Simulation summary

r²SCAN predicts that EuHfNaO6W (space group F-43m, no. 216) (remark: doubtful: it includes the strain energy of another functional's geometry) has an E_form of -3.0 eV/atom.
RPBE+D3(BJ) gives GdOBr (space group P4/nmm) (-3% biaxial strain in the (001) plane) a net magnetization of 2.3 Bohr magnetons per atom.
PET-OMat-S (machine-learned potential) predicts that In2N3Y (space group Immm, no. 71) (+1.6% biaxial strain in the (001) plane) has a volume of 14 Å3/atom.
HSE06@PBE gives Mg2O3Zn (space group P-6m2, no. 187) a calculated minimum direct band gap of 4.012 eV.
GW (G0W0 from PBE) gives AlGaO6Sc2 (space group R3, no. 146) (+3.6% biaxial strain in the (0001) plane) a calculated band gap of 5.4 eV.
Stillinger-Weber (force field) predicts that HgSeTeZn (space group R3m, no. 160) has a bulk modulus B of 55 GPa.
LDA gives a 2D sheet of BiScTe3 a conduction band minimum below the vacuum level of 4.1 eV.
HSE06 gives AsIn2Sb (space group Cm, no. 8) (R3m order) (remark: doubtful: it includes the strain energy of another functional's geometry) a total energy with respect to the Cm-ordered phase of 10.98 meV atom⁻¹.